## orthorhombic BiLuO4 [Cmmm, No. 65], temperature: 300
Boltzmann equation in PET-MAD, on a structure that the potential relaxed and DFT didn't results
MLIP-BTE ⟨κ_lat⟩ at 300 K: 19.05 W/(m K)
κph at 300 K along the most thermally conductive direction, from the BTE using a machine learning potential (MLP): 23.36 W/(m K)
lowest directional lattice thermal conductivity at 300 K from the Boltzmann transport equation with a machine-learning interatomic potential: 13.05 W/(m K)
lattice thermal conductivity anisotropy ratio κ_max/κ_min at 300 K (BTE, machine-learned potential): 1.79
average lattice thermal conductivity without isotope scattering at 300 K from the Boltzmann transport equation with a machine-learned interatomic potential: 19.06 W/(m K)
MLIP-BTE average phonon linewidth normalized by frequency at 300 K: 1.4 %

## Y8O8TeS3 [P-3m1], temperature: 300
Boltzmann equation in PET-MAD, on a structure that the potential relaxed and DFT didn't results
MLIP-BTE ⟨κ_lat⟩ at 300 K: 9.76 W/(m K)
κph at 300 K along the most thermally conductive direction, from the BTE using a machine learning potential (MLP): 11.79 W/(m K)
lowest directional lattice thermal conductivity at 300 K from the Boltzmann transport equation with a machine-learning interatomic potential: 5.69 W/(m K)
lattice thermal conductivity anisotropy ratio κ_max/κ_min at 300 K (BTE, machine-learned potential): 2.07
average lattice thermal conductivity without isotope scattering at 300 K from the Boltzmann transport equation with a machine-learned interatomic potential: 9.90 W/(m K)
MLIP-BTE average phonon linewidth normalized by frequency at 300 K: 1.2 %

## NaBaCl3 [Pnma], temperature: 300
Boltzmann equation in PET-MAD, on a structure that the potential relaxed and DFT didn't results
MLIP-BTE ⟨κ_lat⟩ at 300 K: 0.72 W/(m K)
κph at 300 K along the most thermally conductive direction, from the BTE using a machine learning potential (MLP): 0.80 W/(m K)
lowest directional lattice thermal conductivity at 300 K from the Boltzmann transport equation with a machine-learning interatomic potential: 0.58 W/(m K)
lattice thermal conductivity anisotropy ratio κ_max/κ_min at 300 K (BTE, machine-learned potential): 1.38
average lattice thermal conductivity without isotope scattering at 300 K from the Boltzmann transport equation with a machine-learned interatomic potential: 0.72 W/(m K)
MLIP-BTE average phonon linewidth normalized by frequency at 300 K: 6.1 %

## hexagonal ZrHfBr2Cl2 [P-6m2, No. 187], temperature: 300
Boltzmann equation in PET-MAD (on a structure that the potential relaxed and DFT didn't) results
MLIP-BTE ⟨κ_lat⟩ at 300 K: 17.70 W/(m K)
κph at 300 K along the most thermally conductive direction, from the BTE using a machine learning potential (MLP): 26.30 W/(m K)
lowest directional lattice thermal conductivity at 300 K from the Boltzmann transport equation with a machine-learning interatomic potential: 0.50 W/(m K)
lattice thermal conductivity anisotropy ratio κ_max/κ_min at 300 K (BTE, machine-learned potential): 53.68
average lattice thermal conductivity without isotope scattering at 300 K from the Boltzmann transport equation with a machine-learned interatomic potential: 18.80 W/(m K)
MLIP-BTE average phonon linewidth normalized by frequency at 300 K: 0.6 %

## CuGa2Ge2P5 [C2], temperature: 300
Boltzmann equation in PET-MAD, on a structure that the potential relaxed and DFT didn't results
MLIP-BTE ⟨κ_lat⟩ at 300 K: 33.60 W/(m K)
κph at 300 K along the most thermally conductive direction, from the BTE using a machine learning potential (MLP): 35.30 W/(m K)
lowest directional lattice thermal conductivity at 300 K from the Boltzmann transport equation with a machine-learning interatomic potential: 32.41 W/(m K)
lattice thermal conductivity anisotropy ratio κ_max/κ_min at 300 K (BTE, machine-learned potential): 1.09
average lattice thermal conductivity without isotope scattering at 300 K from the Boltzmann transport equation with a machine-learned interatomic potential: 35.19 W/(m K)
MLIP-BTE average phonon linewidth normalized by frequency at 300 K: 0.8 %

## monoclinic AcBr2F [P21/m, No. 11], temperature: 300
Boltzmann equation in PET-MAD, on a structure that the potential relaxed and DFT didn't results
MLIP-BTE ⟨κ_lat⟩ at 300 K: 1.43 W/(m K)
κph at 300 K along the most thermally conductive direction, from the BTE using a machine learning potential (MLP): 1.96 W/(m K)
lowest directional lattice thermal conductivity at 300 K from the Boltzmann transport equation with a machine-learning interatomic potential: 1.00 W/(m K)
lattice thermal conductivity anisotropy ratio κ_max/κ_min at 300 K (BTE, machine-learned potential): 1.96
average lattice thermal conductivity without isotope scattering at 300 K from the Boltzmann transport equation with a machine-learned interatomic potential: 1.43 W/(m K)
MLIP-BTE average phonon linewidth normalized by frequency at 300 K: 2.7 %

## monoclinic YBO3 [C2/c, No. 15], temperature: 300
Boltzmann equation in PET-MAD, on a structure that the potential relaxed and DFT didn't results
MLIP-BTE ⟨κ_lat⟩ at 300 K: 6.09 W/(m K)
κph at 300 K along the most thermally conductive direction, from the BTE using a machine learning potential (MLP): 6.48 W/(m K)
lowest directional lattice thermal conductivity at 300 K from the Boltzmann transport equation with a machine-learning interatomic potential: 5.70 W/(m K)
lattice thermal conductivity anisotropy ratio κ_max/κ_min at 300 K (BTE, machine-learned potential): 1.14
average lattice thermal conductivity without isotope scattering at 300 K from the Boltzmann transport equation with a machine-learned interatomic potential: 6.10 W/(m K)
MLIP-BTE average phonon linewidth normalized by frequency at 300 K: 1.7 %

## rhombohedral Re2CuNaN4 [R-3m, No. 166], temperature: 300
Boltzmann equation in PET-MAD (on a structure that the potential relaxed and DFT didn't) results
MLIP-BTE ⟨κ_lat⟩ at 300 K: 62.10 W/(m K)
average lattice thermal conductivity without isotope scattering at 300 K from the Boltzmann transport equation with a machine-learned interatomic potential: 66.10 W/(m K)
MLIP-BTE average phonon linewidth normalized by frequency at 300 K: 0.7 %
Λ at κ_cum/κL = 0.5 (MLP-based phonon BTE, 300 K): 121.9 nm

## clinocervantite (SbO2), temperature: 300
Boltzmann equation in PET-MAD, on a structure that the potential relaxed and DFT didn't results
MLIP-BTE ⟨κ_lat⟩ at 300 K: 8.89 W/(m K)
κph at 300 K along the most thermally conductive direction, from the BTE using a machine learning potential (MLP): 11.83 W/(m K)
lowest directional lattice thermal conductivity at 300 K from the Boltzmann transport equation with a machine-learning interatomic potential: 7.32 W/(m K)
lattice thermal conductivity anisotropy ratio κ_max/κ_min at 300 K (BTE, machine-learned potential): 1.62
average lattice thermal conductivity without isotope scattering at 300 K from the Boltzmann transport equation with a machine-learned interatomic potential: 8.92 W/(m K)
MLIP-BTE average phonon linewidth normalized by frequency at 300 K: 1.5 %

## orthorhombic BaB2S4 [Cccm, No. 66], temperature: 300
Boltzmann equation in PET-MAD, on a structure that the potential relaxed and DFT didn't results
MLIP-BTE ⟨κ_lat⟩ at 300 K: 7.59 W/(m K)
κph at 300 K along the most thermally conductive direction, from the BTE using a machine learning potential (MLP): 16.82 W/(m K)
lowest directional lattice thermal conductivity at 300 K from the Boltzmann transport equation with a machine-learning interatomic potential: 2.88 W/(m K)
lattice thermal conductivity anisotropy ratio κ_max/κ_min at 300 K (BTE, machine-learned potential): 5.84
average lattice thermal conductivity without isotope scattering at 300 K from the Boltzmann transport equation with a machine-learned interatomic potential: 7.86 W/(m K)
MLIP-BTE average phonon linewidth normalized by frequency at 300 K: 1.6 %

## trigonal La4Ge2TeI2 [P-3m1, No. 164], temperature: 300
Boltzmann equation in PET-MAD, on a structure that the potential relaxed and DFT didn't results
MLIP-BTE ⟨κ_lat⟩ at 300 K: 2.59 W/(m K)
κph at 300 K along the most thermally conductive direction, from the BTE using a machine learning potential (MLP): 3.78 W/(m K)
lowest directional lattice thermal conductivity at 300 K from the Boltzmann transport equation with a machine-learning interatomic potential: 0.23 W/(m K)
lattice thermal conductivity anisotropy ratio κ_max/κ_min at 300 K (BTE, machine-learned potential): 16.67
average lattice thermal conductivity without isotope scattering at 300 K from the Boltzmann transport equation with a machine-learned interatomic potential: 2.63 W/(m K)
MLIP-BTE average phonon linewidth normalized by frequency at 300 K: 1.1 %

## orthorhombic PtGeSe [Pmn21, No. 31], temperature: 300
Boltzmann equation in PET-MAD, on a structure that the potential relaxed and DFT didn't results
MLIP-BTE ⟨κ_lat⟩ at 300 K: 20.90 W/(m K)
κph at 300 K along the most thermally conductive direction, from the BTE using a machine learning potential (MLP): 25.46 W/(m K)
lowest directional lattice thermal conductivity at 300 K from the Boltzmann transport equation with a machine-learning interatomic potential: 14.54 W/(m K)
lattice thermal conductivity anisotropy ratio κ_max/κ_min at 300 K (BTE, machine-learned potential): 1.75
average lattice thermal conductivity without isotope scattering at 300 K from the Boltzmann transport equation with a machine-learned interatomic potential: 21.61 W/(m K)
MLIP-BTE average phonon linewidth normalized by frequency at 300 K: 0.3 %

## rhombohedral UThO2N2 [R-3m, No. 166], temperature: 300
Boltzmann equation in PET-OMat, on a structure that the potential relaxed and DFT didn't results
MLIP-BTE ⟨κ_lat⟩ at 300 K: 5.15 W/(m K)
κph at 300 K along the most thermally conductive direction, from the BTE using a machine learning potential (MLP): 5.76 W/(m K)
lowest directional lattice thermal conductivity at 300 K from the Boltzmann transport equation with a machine-learning interatomic potential: 4.84 W/(m K)
lattice thermal conductivity anisotropy ratio κ_max/κ_min at 300 K (BTE, machine-learned potential): 1.19
average lattice thermal conductivity without isotope scattering at 300 K from the Boltzmann transport equation with a machine-learned interatomic potential: 5.15 W/(m K)
MLIP-BTE average phonon linewidth normalized by frequency at 300 K: 4.4 %

## hexagonal USr2N3Br [P63/mmc, No. 194], temperature: 300
Boltzmann equation in PET-OMat, on a structure that the potential relaxed and DFT didn't results
MLIP-BTE ⟨κ_lat⟩ at 300 K: 3.56 W/(m K)
κph at 300 K along the most thermally conductive direction, from the BTE using a machine learning potential (MLP): 4.73 W/(m K)
lowest directional lattice thermal conductivity at 300 K from the Boltzmann transport equation with a machine-learning interatomic potential: 1.23 W/(m K)
lattice thermal conductivity anisotropy ratio κ_max/κ_min at 300 K (BTE, machine-learned potential): 3.85
average lattice thermal conductivity without isotope scattering at 300 K from the Boltzmann transport equation with a machine-learned interatomic potential: 3.58 W/(m K)
MLIP-BTE average phonon linewidth normalized by frequency at 300 K: 2.1 %

## hexagonal BiSrCsO3 [P63mc, No. 186], temperature: 300
Boltzmann equation in PET-MAD, on a structure that the potential relaxed and DFT didn't results
MLIP-BTE ⟨κ_lat⟩ at 300 K: 1.92 W/(m K)
κph at 300 K along the most thermally conductive direction, from the BTE using a machine learning potential (MLP): 2.61 W/(m K)
lowest directional lattice thermal conductivity at 300 K from the Boltzmann transport equation with a machine-learning interatomic potential: 1.58 W/(m K)
lattice thermal conductivity anisotropy ratio κ_max/κ_min at 300 K (BTE, machine-learned potential): 1.65
average lattice thermal conductivity without isotope scattering at 300 K from the Boltzmann transport equation with a machine-learned interatomic potential: 1.93 W/(m K)
MLIP-BTE average phonon linewidth normalized by frequency at 300 K: 4.1 %

## monoclinic Sn3Cu2Tl2Se8 [C2/m, No. 12], temperature: 300
Boltzmann equation in PET-MAD, on a structure that the potential relaxed and DFT didn't results
MLIP-BTE ⟨κ_lat⟩ at 300 K: 0.62 W/(m K)
κph at 300 K along the most thermally conductive direction, from the BTE using a machine learning potential (MLP): 0.92 W/(m K)
lowest directional lattice thermal conductivity at 300 K from the Boltzmann transport equation with a machine-learning interatomic potential: 0.21 W/(m K)
lattice thermal conductivity anisotropy ratio κ_max/κ_min at 300 K (BTE, machine-learned potential): 4.32
average lattice thermal conductivity without isotope scattering at 300 K from the Boltzmann transport equation with a machine-learned interatomic potential: 0.63 W/(m K)
MLIP-BTE average phonon linewidth normalized by frequency at 300 K: 4.3 %